First-principles data

When the etch step (*Si)2(*SiH)CH + F2(g) → (*Si)2CHF + *SiHF (F2 breaking the C-Si dimer bond; C in place of the reacting Si atom) on silicon (100) surface in the 2×1 reconstruction with one hydrogen atom at each end of every dimer (computational cell spanning 1.18 nm² in the surface plane) is calculated with r2SCAN+rVV10 (remark: the product probably lies well above its usual form), the outward dipole difference per cell, μ_final − μ_initial, between the surfaces after and before the step, with any gaseous product desorbed is -0.11 e Å.
We ran r2SCAN on wurtzite AlN with O on 6.25% of the anion sites and compensating vacancies on 2.08% of the cation sites ((0001) film at +1% biaxial strain, Al47N45O3 cell) (remark: the same calculation in r2SCAN+rVV10 missed its lab check) and found that its square of the thickness-mode electromechanical coupling factor kt is 8.5 %.
We ran rev-vdW-DF2 on cyclo[CH2CH2CHCHCH2CHCHCH]* → cyclo[CH2CHCHCHCH2CHCHCH]* + H* on Rh(111) (remark: not checked against measurements) and found that its ΔrE for separately adsorbed species is -0.43 eV.
We ran transition-state theory on r2SCAN+rVV10 on the reaction [C3H8Si]H* + RuO4 → [C3H8Si]ORuO2(OH)* at a full inhibitor layer of (dimethylamino)trimethylsilane (bound by SiMe3(NMe2) + H* → SiC3H9* + C2H7N; 2.8 per nm²) on a-SiO2 slab with 4.1 surface OH per nm² (1.45 nm² supercell, gas pressure 10 Pa) (remark: not checked against measurements; an unconfirmed saddle; one patch of a glass that a learned potential made; the slab has a lower form; with estimated vibrations) and found that its Arrhenius activation energy at 250 °C, relative to the adsorbed state is 1.18 eV, its log10 of the prefactor of the reaction from the adsorbed state in s⁻¹ at 250 °C is 12.0, its log10 of the forward rate constant from the adsorbed state (s⁻¹) at 250 °C is 0.6, its decadic logarithm of the reverse reaction rate constant, k in s⁻¹, at 250 °C is -1.9 and its base-10 logarithm of the per-site forward rate in s⁻¹ at 250 °C, assuming no reverse reaction is -7.3.